First-principles data

| crystal | symmetry | system | method | remark | result |
|---|---|---|---|---|---|
| Al7GaN8 | Cm | substitutional Li impurity at the Al site, ordered-alloy cell, site 2a, N coordination number 4, mean distance to these N atoms 1.90 Å, with elemental reference states as the atomic chemical potentials | DFT-HSE06 | not checked against measurements | defect formation energy of the +1 charge state for EF at the valence band edge 6.23 eV; defect formation energy of the 0 charge state for EF at the valence band edge 6.53 eV |
| rock salt lead selenide | - | substitutional Cd impurity at the Pb site | DD-RSH-CAM | - | nearest-neighbour Cd–Se distance, charge state 0 2.90 Å; displacement of Cd from the lattice site in charge state 0 0.02 Å |
| Ge-doped BAs (F-43m, 5.7×10²⁰ cm⁻³, 1.56% of As sites substituted) | - | neutral dopants on a regular lattice, r2SCAN cell of the dopant-free crystal, SOC off | HSE06 on r²SCAN geometries | not checked against measurements | number of mobile holes per impurity atom 1; calculated energy gap of the pure host crystal 1.826 eV |
| aqueous cleavage of the Si-O bond of SiF-O at a bridgehead of the cage Si(OSiH2O)3SiH (a cluster model of SiO2) by HF | - | associative pathway, 3 additional explicit waters, etchant concentration 1 mol/L | PBE0-D3(BJ)/SMD//B3LYP-D4 | this method missed its lab check; the change with temperature is unreliable | lg(k/s⁻¹) per bond from Eyring theory at 80 °C and c(etchant) = 1 mol/L 2.4 |
| CuAu-type GaInAs2 | - | substitutional Cr impurity at the Ga site, ordered alloy, lowest-energy configuration for each charge state | DFT-HSE06 | not checked against measurements | formation enthalpy change ΔHf of the defect (q = -1, EF = E_VBM) at -1.5% hydrostatic volumetric strain 16 meV; formation enthalpy change ΔHf of the defect (q = -1, EF = E_VBM) at +1.5% hydrostatic volumetric strain -17 meV; ΔE_form (-2% biaxial strain, (001) plane, q = -1, EF at VBM) 98 meV; ΔE_form (+2% biaxial strain, (001) plane, q = -1, EF at VBM) -144 meV; ΔE_form (-1% strain, uniaxial stress ∥ [100] of tetragonal cell, q = -1, EF at VBM, most stable orientation) -14 meV; ΔE_form (+1% strain, uniaxial stress ∥ [100] of tetragonal cell, q = -1, EF at VBM, most stable orientation) -62 meV |
| amorphous ZrF4 | - | reaction Zr* + 4 F* + 3 Si(CH3)3(OCH3)(g) → Zr vacancy + ZrF(OCH3)3(g) + 3 SiF(CH3)3(g) at a top Zr atom (originally bonded to 6 F), simulation cell with a 1.39 nm² cross-section parallel to the surface | RPBE//r²SCAN+rVV10 | r2SCAN+rVV10 missed its lab check on which materials etch; one site of one small amorphous model | overall ΔE per removed atom 0.98 eV |
| magnesium oxide | Fm-3m | defect pair of a substitutional Ti impurity at the Mg site and a Mg-site vacancy, charge +2, spin 1, about C2v symmetry, nucleus: O with 5 Mg at 2.04 to 2.07 Å, 3.03 Å from the atom with the most spin, mean of 2 alike | r²SCAN on HSE06 geometries | HSE06, which gave the structure, may spread the hole too far | oxygen-17 quadrupole coupling constant (QCC) -2.09 MHz; N↑ − N↓ in the atom's Voronoi cell 0.169 electrons |
| BeCu | Pm-3m | pure shear stress on the (110) plane in the [1-11] direction | DFT-PBEsol | - | true shear stress at a shear strain of 21% 5.16 GPa; true shear stress at a shear strain of 24.5% 5.38 GPa; true shear stress at a shear strain of 26.2% 5.64 GPa; true shear stress at a shear strain of 27% 5.69 GPa; true shear stress at a shear strain of 28% 5.62 GPa; true shear stress at a shear strain of 31.5% 5.03 GPa |
| F/H-terminated GaN(10-10) (one F per surface Ga, one H per surface N) | - | etch step *GaF + *NH + HF(g) + H2O(g) → *GaF-F + *NH-H + H2O(g) (HF splitting its H-F bond over GaF and NH, with H2O as the proton's relay), computational cell spanning 0.99 nm² in the surface plane | rev-vdW-DF2//r²SCAN+rVV10 | not checked against measurements; a higher saddle may lie on the way; the saddle covers only a later part of the step; the saddle covers only part of the step | reverse barrier from the adsorbed products 0.30 eV |
| the reaction CH3CH2OH* → CH3CH2O* + H* on Ru(0001) precovered with 1.9 (MeCp) per nm² | - | 1.59 nm² cell | harmonic transition-state theory on optB88-vdW//rev-vdW-DF2 | the same calculation in rev-vdW-DF2 missed its lab check on clean surfaces' barriers | 200 °C forward rate constant, log10(k/s⁻¹) 9.0; 300 °C forward rate constant, log10(k/s⁻¹) 9.7; 400 °C forward rate constant, log10(k/s⁻¹) 10.2; log10 of the reverse rate constant in s⁻¹ at 300 °C, per site at unit coverages 2.5 |
| amorphous AlOF | - | ligand transfer F* + SOCl2 → Cl* + SOFCl, which hands Cl to a top Al atom (originally bonded to 4 F and 2 O), 1.39 nm² cell | rev-vdW-DF2//r²SCAN+rVV10 | not checked against measurements; one site of one small amorphous model; the starting site has a lower form | E_ads before reaction (negative = bound) -0.73 eV; reaction energy from the separated reactants to the separated products 0.34 eV; ΔE from separated reactants to adsorbed products, prior to desorption 0.56 eV |
| quartz (silica) | P3221 | defect pair of a substitutional Zr impurity at the Si site and the O self-interstitial, spin state with total moment 1 μB for defect charge +1 and 0 μB for defect charge 0 | r²SCAN + one-dimensional multiphonon theory with HSE06 coupling | it has rearranged away from the named sites; one vibration describes it poorly; from an extrapolated curve; such values missed their lab check badly, and real capture can be far faster | hole-capture cross section of the 0 charge state at 300 K, direct multiphonon process 1.8e-17 cm² |